Calculated properties

crystal & symmetry & system & method & remark & Seebeck coefficient S at T = 600 K and doping concentration 1e+18 cm⁻³ [uV/K] & Seebeck coefficient S at T = 600 K and doping concentration 1e+19 cm⁻³ [uV/K] & Seebeck coefficient S at T = 600 K and doping concentration 1e+20 cm⁻³ [uV/K] & Seebeck coefficient S at T = 600 K and doping concentration 1e+21 cm⁻³ [uV/K] \\
\hline
trigonal CaAlSiH & P3m1 & p-type carriers & HSE06 + spin-orbit coupling & - & 488 & 294 & 134 & 68 \\
Ba2Ca2As2O & I4/mmm & holes & r2SCAN + spin-orbit coupling & The undoped crystal's own electrons and holes change the coefficient by 10 μV/K or more up to 10¹⁸ per cm³ at 900 K, and the second set's often at heavier doping and lower temperature too. Those values hang on the gap, and on giving electrons and holes the same relaxation time. r2SCAN usually makes a gap too narrow. HSE06 gives these bands a gap of 0.97 eV & 485 & 293 & 134 & 62 \\